| formula | case | method | remark | ω$_{harm}$ (intensity-weighted mean) [cm-1] | harmonic band position after H → D exchange [cm-1] |
|---|---|---|---|---|---|
| α-cristobalite SiO2(101) with 4.9 single silanols per nm² | band of the Si-O stretch of OH bonded to Hf and Si (mixed with the torsion of OH bonded to Si; 2 modes per cell) at the reacting site before the step Hf-O-H* + InMe3 → Hf-O-InMe2* + CH4 (earlier: HfCl4 binds at O-H and loses Cl as HCl, then H2O replaces the grafted group's Cl with OH, releasing HCl (three times)), 1.6 nm² cell | r²SCAN+rVV10 | such values missed their lab check in r2SCAN+rVV10 | 843 | 731 |